[r2SCAN meta-GGA] PtNi6AgAl8 (space group Cmmm, #65): lattice parameter a = 5.801 Å, unit-cell parameter b = 24.29 Å, length of lattice vector c = 2.859 Å
[SevenNet-l3i5 (machine-learned potential)] HfTi3C2N2 (space group P4/mmm, #123), Sn substitutional on Ti (next to 4 C and 2 N), 1 in every 12 substituted: substitution energy E_sub = 5.27 eV
[PBEsol+D3(BJ)] K2CdGeSe4 (space group I-42m, #121) (remark: doubtful): hole effective mass (harmonic mean over directions) = 0.915 mₑ
[PET-OMat-S (machine-learned potential)] IrCo3Si2 (space group Pmc21), neutral Si-on-Ir antisite, 24-atom cell, from the pure elements: formation enthalpy = 0.75 eV
[GGA-PBEsol] NiSiSe (space group Pca2_1, #29), (010) surface plane, 11.4 Å thin film: ionization energy = 5.05 eV
[TM] La3YPt8 (space group Cm, #8), Hf substitutional on La (next to 4 La and 12 Pt), 1 in every 9 substituted (remark: doubtful: it includes the strain energy of another functional's geometry): substitution energy E_sub = 1.50 eV
[SevenNet-0 (machine-learned potential)] Mo4Ni3 (space group P6/mmm, #191): elastic constant C44 = 56.69 GPa, Poisson's ratio (Voigt–Reuss–Hill average) = 0.363
[r2SCAN meta-GGA] TiWN (space group I4_1md, #109): lattice parameter a = 4.240 Å, length of lattice vector c = 7.941 Å